Calculations on orthorhombic copper sulfate (Cmcm) (metal: Li, role: cathode) with r²SCAN yield a mean voltage with Li down to 1.5 V of 2.10 V, a capacity for Li down to 1.5 V of 1679 mAh/g and a change of volume with Li down to 1.5 V of 130 %.
Calculations on monoclinic silver barium fluoride (AgBaF₆) (C2/m) with r²SCAN yield a mean voltage with Li down to 1.5 V of 5.00 V, a capacity for Li down to 1.5 V of 298 mAh/g and a change of volume with Li down to 1.5 V of 7 %.
With r²SCAN, we obtain for orthorhombic bismuth metasilicate (Cmc2₁) a mean voltage with Li down to 1.5 V of 2.16 V, a capacity for Li down to 1.5 V of 306 mAh/g and a change of volume with Li down to 1.5 V of 61 %.
Calculations on monoclinic yttrium manganite (P2₁/m) (metal: Li, role: cathode) with r2SCAN+U+rVV10 yield a mean voltage with Li down to 1.5 V of 1.86 V, a capacity for Li down to 1.5 V of 70 mAh/g and a change of volume with Li down to 1.5 V of 19 %.
With r2SCAN+rVV10, we obtain for rhombohedral potassium lithium lead chloride (KLiPbCl₆) (R3) a mean voltage with Li down to 1.5 V of 3.05 V, a capacity for Li down to 1.5 V of 230 mAh/g and a change of volume with Li down to 1.5 V of 5 %.
With r2SCAN+U, we obtain for NiCr2O7 (P21) (metal: Li, role: cathode) a mean voltage with Li down to 1.5 V of 2.74 V, a capacity for Li down to 1.5 V of 781 mAh/g and a change of volume with Li down to 1.5 V of 2 %.
With r²SCAN, we obtain for monoclinic calcium bismuth fluoride (CaBiF₇) (P2₁) a mean voltage with Li down to 1.5 V of 3.96 V, a capacity for Li down to 1.5 V of 351 mAh/g and a change of volume with Li down to 1.5 V of 8 %.
Calculations on tetragonal lead zirconium fluoride (PbZrF₈) (I-4m2) with r2SCAN+rVV10 yield a mean voltage with Li down to 1.5 V of 3.86 V, a capacity for Li down to 1.5 V of 238 mAh/g and a change of volume with Li down to 1.5 V of 26 %.
With r2SCAN+U, we obtain for monoclinic barium iron fluoride (BaFeF₆) (C2/m) a mean voltage with Li down to 1.5 V of 3.56 V, a capacity for Li down to 1.5 V of 349 mAh/g and a change of volume with Li down to 1.5 V of 9 %.
Calculations on rhombohedral sodium vanadium fluoride (NaVF₆) (R-3) with r2SCAN+U yield a mean voltage with Li down to 1.5 V of 2.86 V, a capacity for Li down to 1.5 V of 713 mAh/g and a change of volume with Li down to 1.5 V of 3 %.
With r²SCAN, we obtain for Bi2MgO6 (P42/mnm) a mean voltage with Li down to 1.5 V of 2.31 V, a capacity for Li down to 1.5 V of 498 mAh/g and a change of volume with Li down to 1.5 V of 84 %.